Simulation summary

Crystal  System  Theory  Length of the newly formed As–O bond in the product [angstrom]
hydroxylated α-Al2O3(0001), with 15.3 bridging OH per nm²  reaction O-H* + As(NMe2)3 → O-As(NMe2)2* + HNMe2 (first ligand exchange), 1.37 nm² cell  r²SCAN+rVV10  1.78